[DFT-LDA] MnAs (Pnma): calculated band gap = 0.0 eV [measured: MnAs (P63/mmc): band gap = 0 eV (metallic, no gap)]
[WC] HfMnIrRh (F-43m): calculated band gap = 0.0 eV